Calculated properties

At the r2SCAN+rVV10 level, the etch step (*Sb)2GaF → the surface without it + GaF(g) (GaF leaving; once the site has reacted with 1 HF) on bare GaSb(110) (1.58 nm² cell) (remark: it's only for a move to another site; the saddle may be that of another motion) shows a zero-point vibrational energy correction to the activation barrier of -0.03 eV.
At the r2SCAN on HSE06 geometries level, Ir on Ti's site in rutile TiO2 [P42/mnm] (charge +3, spin 1, about D2h symmetry) (remark: the ground state is unsure) shows a total spin population on the Ir atoms of 0.97 electrons, a total spin population on the O atoms of 0.99 electrons and a total spin population on the Ti atoms of 0.04 electrons.
At the DD-r2SCAN level, the (V<sub>Ga</sub> + P<sub>N</sub>) complex in wurtzite GaN [P6<sub>3</sub>mc] (total magnetic moment 0 μB for q = -1 and 1 μB for q = -2) (remark: the same atoms are lower as another defect; a lower electronic state was found; such values missed their lab check) shows an energy released on relaxing charge state -1 from the equilibrium geometry of charge state -2 to its own of 0.69 eV, a HR factor, q = -1, starting at the q = -2 geometry of 16, an energy of the effective phonon mode at charge -1, 1D configuration coordinate for the -1/-2 transition of 37 meV, an energy released on relaxing charge state -2 from the equilibrium geometry of charge state -1 to its own of 1.35 eV, a HR factor, q = -2, starting at the q = -1 geometry of 46 and an energy of the effective phonon mode at charge -2, 1D configuration coordinate for the -1/-2 transition of 27 meV.
According to r2SCAN on HSE06 geometries, Be on Si's site next to Be on Si's site in 4H-SiC [P63mc] (4H polytype, charge -1, spin 1/2, on the hexagonal site of Si and the hexagonal site of Si, about C1 symmetry, nucleus: Si with 4 C at 1.87 to 1.89 Å, 1.87 Å from the atom with the most spin) (remark: the isotropic part lacks core polarization) has a Si-29 contact hyperfine constant of 21.5 MHz and an axial spin-dipolar term b of the ²⁹Si A-tensor (A∥ = a<sub>iso</sub> + 2b) of 0.54 MHz.
According to optB86b-vdW on r2SCAN geometries, Mo<sub>Ta</sub> in hexagonal N<sub>6</sub>Ta<sub>5</sub> [P6<sub>3</sub>/mcm] (most stable of the symmetry-inequivalent sites) (remark: not checked against measurements) has a defect formation energy of dissolved Mo, chemical potentials fixed by bulk Mo and bulk Ta of 1.44 eV.
According to r2SCAN molecular dynamics, the recoil ejection of HfBr from the surface of hydroxylated monoclinic HfO2(001), with 7.6 bridging OH per nm², then modified (OH replaced by Br: 5.7 per nm²) (HfBr (bridging ligands included) given a 15.82 eV kick normal to and out of the surface, 4 Hf-O, 1 Hf-Br and 1 Br-Hf bonds to the surface, Hf lying 2.67 Å below the top atom, 1.06 nm² lateral cell, 0 K, one MD run, desorbing fragment = kicked atoms with retained ligands, minus any that broke loose) (remark: may be off, as the trajectory didn't conserve energy well) has a Δz of the departing fragment at 167.8 fs of 3.51 Å, a Δz of the departing fragment at 214.3 fs of 4.01 Å, a Δz of the departing fragment at 274.3 fs of 4.51 Å, a Δz of the departing fragment at 332.8 fs of 5.01 Å, a Δz of the departing fragment at 424.3 fs of 5.51 Å and a Δz of the departing fragment at 487.3 fs of 6.01 Å.
According to PW6B95-D3(BJ)//ωB97X-D3(BJ), the addition reaction CrO<sub>2</sub>Cl<sub>2</sub> + NH<sub>3</sub> → Cr(NH<sub>2</sub>O)(OH)Cl<sub>2</sub> in the gas phase (remark: not checked against measurements; part of the path wasn't followed, so the barrier may be higher) has an enthalpy of the transition state at 298 K relative to the separated reactants for step 1 of 2 on the triplet pathway of 86.3 kJ mol⁻¹.
According to r2SCAN-D4//ωB97X-D3(BJ) (ωB97X-V for some structures), the reaction of RuCl2(CO)3 with CH3OH to form Ru(CH3O)Cl(CO)3 and HCl in the gas phase (remark: the same calculation in ωB97M-V missed its lab check on activation energies; the saddle lies below the separated products) has an activation enthalpy ΔH‡ at 298 K for the singlet pathway from isolated reactants of 14.0 kJ mol⁻¹.
At the r2SCAN+rVV10 with HSE06 band edges + a hydrogenic model with r2SCAN's band mass level, interstitial Au in wurtzite CdSe [P63mc] (in the growth that favours it most, with chemical potentials relative to the elements of 0 eV for Au) (remark: a lower state may be missing; not checked against measurements) shows an E<sub>f</sub>(q = 0, E<sub>F</sub> = E<sub>VBM</sub>) of 1.80 eV.
At the TASK level, interstitial O near the interface of amorphous Al2O3 on amorphous InGaZnO4 (4.4 Å into the amorphous InGaZnO4 from interface 1, bonded to 2 O at charge +2, bonded to 2 Ga + 1 Zn at charge -2) (remark: one site in one model; shallow levels aren't counted; includes a wider rearrangement of the stack; the defect moves or rebonds away from this site) shows a most stable defect charge state with the Fermi energy at the amorphous InGaZnO<sub>4</sub> valence-band edge of 0.00 e and a stable charge state with the Fermi level at the conduction band minimum of a-InGaZnO<sub>4</sub> of -2 e.
At the DFT-r2SCAN level, the (Hf<sub>Zr</sub> + Cl<sub>O</sub>) complex in m-O<sub>2</sub>Zr (charge +1, on the O site with 3 Zr at 2.05 to 2.16 Å, atom: O with 1 Hf at 2.03 Å and 3 Zr at 2.16 to 2.29 Å, 2.0 Å from the defect) shows a ground-state q<sub>Bader</sub>(O) of -1.33 e and a Bader charge difference Δq of O (defective minus pristine crystal) of 0.03 e.
According to r2SCAN on r2SCAN+rVV10 geometries, a Cl atom (in AlCl2; bonded to Al; accepting an H bond from O) of the adsorbed product of the step O-H* + AlCl3 → O-AlCl2* + HCl on a-Ta<sub>2</sub>O<sub>5</sub> functionalized with OH at 4.7 groups/nm² (0.79 nm⁻² coverage) (remark: one small patch, and a learned potential made the glass; the surface is metastable, as it has a lower form; the product may have lower forms) has a ground-state partial charge on Cl from Bader analysis of -0.81 e, a final-state partial charge on Cl from Bader analysis, including the charge of the core hole of 0.01 e and an increase in the adsorbate's Bader electron population with the core hole (an overestimate of the charge transfer) of 0.13.
At the RPBE on r2SCAN+rVV10 geometries level, a shorted capacitor of wurtzite Ga0.67Sc0.33N (0001) between C-ended TiC(111) electrodes (8 cation planes thick, ordered alloy with zigzag chains of the rarer cation, rock-salt TiC strained to fit the film, single domain) (remark: the same calculation in r2SCAN+rVV10 missed its lab check; the electrode is strained by up to 6.3%; an electrode reconstructed; an interface reacted; includes any change in the interface's bonding) shows a switching-induced shift of the electron injection barrier (P away from minus toward the electrode) of -0.14 eV.
According to TASK, an As vacancy near the interface of pseudomorphic In0.5Ga0.5As on InP(001) (0.8 Å into the In0.5Ga0.5As from interface 1, at a site bonded to 1 Ga + 3 In) (remark: one site in one model; one charge is only metastable; the same calculation in HSE06 missed its lab check) has a (+3/+2) charge transition level above the VBM of In<sub>0.5</sub>Ga<sub>0.5</sub>As of -0.29 eV, a (+3/+1) charge transition level above the VBM of In<sub>0.5</sub>Ga<sub>0.5</sub>As of -0.51 eV and a (+2/+1) charge transition level above the VBM of In<sub>0.5</sub>Ga<sub>0.5</sub>As of -0.73 eV.
At the HSE06 + transition-state theory with a kT/h prefactor level, a Ge dangling bond (backed by three Ge) near the interface of GeO2 on Ge(111) (0.9 Å into the Ge from interface 2, total charge 0, reaction: Ge• + H2 → Ge-H + H) (remark: one path at one site in one model; the released atom ends up bonded, not free; not checked against measurements) shows a log10 k<sub>f</sub> (k<sub>f</sub> in s⁻¹, ZPE-corrected) at 125 °C of -3.2, a log10 k<sub>f</sub> (k<sub>f</sub> in s⁻¹, ZPE-corrected) at 400 °C of 3.6, a log10 of the backward rate constant in s⁻¹, including ZPE correction, at 125 °C of 5.4 and a log10 of the backward rate constant in s⁻¹, including ZPE correction, at 400 °C of 8.7.
According to DFT-HSE06, the (H<sub>i</sub> + Ga<sub>Hf</sub>) complex in ordered Hf<sub>0.5</sub>Zr<sub>0.5</sub>O<sub>2</sub> [Pc] (polar orthorhombic phase, Hf and Zr in alternate (001) planes, charge +1, spin 1/2, about C1 symmetry, nucleus: Zr with 7 O at 2.04 to 2.28 Å, 2.14 Å from the atom with the most spin) (remark: a lower, rearranged state exists; the isotropic part is numerically unsure by about 3 MHz; the isotropic part lacks core polarization) has an a<sub>iso</sub>(⁹¹Zr) of 7.55 MHz.
At the RPBE//rev-vdW-DF2 level, CHC(O)CCHO(a) → CHCC(CH)O(a) + O(a) on the Ir(100) facet (remark: not checked against measurements) shows an energy change of the surface reaction, each species adsorbed on its own of 0.13 eV.
At the LAK on r2SCAN geometries level, an In atom (neighbours O at 2.09, 2.10, 2.11 and 2.18 Å; nearest metal In at 3.24 Å; 2.22 Å from the defect) with the most spin in its sphere at an O vacancy with one H 2.8 Å away (charge 0; as H on metal; the missing O was bonded to 1 Ga and 3 Zn; the metals nearest to the vacant site are Zn at 1.9 Å, In at 2.2 Å, Zn at 2.6 Å, Zn at 2.7 Å and Zn at 3.1 Å) in melt-quenched amorphous InGaZnO<sub>4</sub> (quench rate 3 K/ps) (remark: a learned potential made the glass; it may ionize in a larger cell; this form is never the stable one in HSE06) shows a spin-up minus spin-down s-electron count in the atomic PAW sphere of 0.056 electrons, an α minus β p-electron population in the atom's PAW sphere of 0.040 electrons and a spin-up minus spin-down d occupation in the atom's PAW sphere of 0.009 electrons.
According to r2SCAN molecular dynamics, the recoil ejection of SiCl from the surface of α-cristobalite SiO<sub>2</sub>(101) with 4.9 single silanols per nm² after addition of 0.6 HCl per nm² (recoil: 41.5 eV to whole SiCl, direction: outward normal, Si-O bonds to surface: 3, depth of group's Si below highest atom: 3.51 Å, cell: 1.63 nm², temperature: 0 K, one trajectory) has a max. displacement in the slab as the SiCl group gets clear of 1.57 Å.
According to r2SCAN with semicore states, a Zn atom (bonded to 4 O at 1.91 to 2.05 Å) in a-In–Ga–Zn–O with cation ratio In:Ga:Zn = 1:1:2 (undefected host, quenched structure no. 8) (remark: such values missed their lab check; a learned potential made the glass) has a ⁶⁷Zn quadrupolar coupling constant C_Q of -22.9 MHz.
At the ωB97M-V/SMD//B3LYP-D4 level, aqueous acid hydrolysis of the Si-H bond of Si(SiH<sub>3</sub>)(OH)<sub>2</sub>-H, a cluster model of silicon, with H<sub>3</sub>O⁺ (3 additional explicit water molecules, 1 M etchant, direct pathway without adduct formation) (remark: this method missed its lab check; probably too high, as the hydronium must stay beside the bond) shows a Gibbs free energy of association of the separated reactants into the reactant complex at 25 °C of 30.7 kJ mol⁻¹, a Gibbs free energy of activation for Si–O bond formation, Si–H bond cleavage and 2 H transfers at 25 °C relative to the separated reactants of 113.7 kJ mol⁻¹ and a Gibbs free energy of the product complex relative to the separated reactants at 25 °C of -45.0 kJ mol⁻¹.
According to harmonic transition-state theory on optB88-vdW//rev-vdW-DF2, the reaction Hf(MeCp)* → Hf(cyclo[C(CH2)CHCHCHCH])* + H* on Si-terminated HfSi(210) (axes b < c < a) (remark: the same calculation in rev-vdW-DF2 missed its lab check on barriers; the barrier may be too low, as DFT didn't follow the whole path) has a log10(k<sub>f</sub>/s⁻¹) at 200 °C of 5.4, a log10(k<sub>f</sub>/s⁻¹) at 300 °C of 6.5, a log10(k<sub>f</sub>/s⁻¹) at 400 °C of 7.4 and a log10 of the reverse rate constant in s⁻¹ at 300 °C, per site at unit coverages of 7.2.
According to harmonic transition-state theory on rev-vdW-DF2, the reaction SiH3CH3* → CH3* + SiH3* on Si-terminated TaSi2(10-12) precovered with 3.9 N(CH3)2 per nm² (1.53 nm² cell) (remark: this method missed its lab check on clean surfaces' barriers; the layer rearranges into a higher form than its reference, and a lower one may exist; only an estimate, as no saddle converged) has a log10 of the unblocked reaction probability per gas-surface encounter at 300 °C (no blocking by the layer) of -22.4.
According to DFT-r2SCAN, a Zn atom (bonded to 4 O; 3.90 Å from the defect) at interstitial H (charge -1; as a hydroxyl; nearest metals Zn at 2.4 Å, Ga at 2.6 Å, In at 2.7 Å, In at 2.8 Å and Ga at 3.0 Å) in a-In–Ga–Zn–O with cation ratio In:Ga:Zn = 2:3:1 (remark: not checked against measurements; a learned potential made the glass; it may ionize in a larger cell; metals trap two of the electrons, and in HSE06 such forms are almost never as stable as charge +1; without the cell's charged background, about 0.2 eV higher per unit of positive charge; with the core hole its sign may differ) has an initial-state contribution to the Zn 1s binding energy shift from the average over Zn atoms in the defect-free film of -0.08 eV and a defect-induced initial-state shift in the Zn 1s binding energy of the same atom of -0.22 eV.
According to LAK on r2SCAN geometries, an O atom (bonded to 3 Ga; 2.86 Å from the defect) at interstitial H (charge -1; as a hydroxyl; nearest metals Ga at 2.4 Å, Ga at 2.6 Å, Ga at 2.7 Å, Ga at 2.7 Å and Ga at 2.8 Å) in amorphous indium-gallium oxide (1:5 In:Ga) (remark: such values missed their lab check; a learned potential made the glass; metals trap two of the electrons, and in HSE06 such forms are almost never as stable as charge +1) has an oxygen-17 quadrupolar coupling C_Q of 5.96 MHz.
According to transition-state theory on RPBE, a lone Au ad-atom on Fe(100) (remark: the same calculation in r2SCAN+rVV10 missed its lab check on barriers) has a rate constant k<sub>hop</sub>(25 °C) per path, easiest direction of 37000 s⁻¹, a rate constant k<sub>hop</sub>(100 °C) per path, easiest direction of 1.2e+06 s⁻¹, a rate constant k<sub>hop</sub>(250 °C) per path, easiest direction of 6.9e+07 s⁻¹ and a rate constant k<sub>hop</sub>(400 °C) per path, easiest direction of 6.3e+08 s⁻¹.
At the r2SCAN+rVV10//rev-vdW-DF2 level, H<sub>2</sub>O<sub>2</sub>* → 2 OH* on Mo(110) with 2.3 EtCp/nm² preadsorbed (slab area 1.75 × 10⁻¹⁴ cm² per cell) (remark: the same calculation in rev-vdW-DF2 missed its lab check on clean surfaces' barriers; an adsorbed state may be short-lived; no saddle, as the path falls straight to the products; the top lies below the separated reactants or products) shows an energy barrier of the proposed pathway from the adsorbed reactant of -0.01 eV.
At the DFT-r2SCAN level, Nb solute in hexagonal MoP [P-6m2] (chemical potentials bounded by the elemental phases or spontaneous vacancy formation, competing compounds not considered) (remark: not checked against measurements) shows an equilibrium E<sub>a</sub> for interstitial diffusion from the ground-state site, Mo-rich of 8.70 eV and an equilibrium E<sub>a</sub> for interstitial diffusion from the ground-state site, P-rich of 10.12 eV.
At the DFT-HSE06 level, substitutional Al on the Si site near the interface of SiO<sub>2</sub> on the polar faces of Al<sub>0.25</sub>Ga<sub>0.75</sub>N (2.4 Å into the amorphous SiO2 from interface 1, the metal face, (0001), of Al0.25Ga0.75N against SiO2, at a site bonded to 4 O, Fermi level at the VBM of Al0.25Ga0.75N, against fcc Al and Si) (remark: one site in one model; a hybrid's energy for a metal is a doubtful reference; not checked against measurements) shows a defect formation energy in charge state +1 of 2.31 eV, a defect formation energy in charge state 0 of 2.40 eV and a defect formation energy in charge state -1 of 2.67 eV.
According to harmonic transition-state theory on optB88-vdW//rev-vdW-DF2, *RuO(CH<sub>2</sub>CHCHCH<sub>2</sub>) → *Ru(CH<sub>2</sub>CHCHCH<sub>2</sub>) + *O on Ru(10-15) predosed with oxygen to 8.9 atoms nm⁻² (slab area 1.35 × 10⁻¹⁴ cm² per cell) (remark: the same calculation in rev-vdW-DF2 missed its lab check on clean surfaces' barriers; the layer rearranges into a higher form than its reference, and a lower one may exist; the search may have missed a lower arrangement of the layer) has a log10(k<sub>f</sub>/s⁻¹) at 200 °C of 0.1, a log10(k<sub>f</sub>/s⁻¹) at 300 °C of 2.4, a log10(k<sub>f</sub>/s⁻¹) at 400 °C of 4.0 and a log10 of the reverse rate constant in s⁻¹ at 300 °C, per site at unit coverages of 0.8.
According to CCSD(T)//ωB97X-D3(BJ), the gas-phase ion-pair formation e⁻ + GeMe3(NCO) → GeMe2(NCO)⁺ + CH3⁻ + e⁻ (remark: not checked against measurements) has a thermochemical reaction threshold ΔE(0 K) of 10.27 eV.
At the r2SCAN+rVV10 level, the reaction Mg-O + H2 → Mg-H + H-O of one molecule with one Mg-O bond in amorphous-phase MgSiO<sub>3</sub> (one reaction site selected for a low transition state, bond length 2.01 Å, 4 O on the attacked Mg, 1 Si and 3 Mg on the leaving O, angles to that bond at O of 88°, 91° and 122°) (remark: not checked against measurements; a learned potential made the glass; the search is unsure in glasses with a metal; includes a lasting rearrangement of the glass) shows an E(pre-reaction complex) − E(empty glass) − E(free molecule) of 0.38 eV.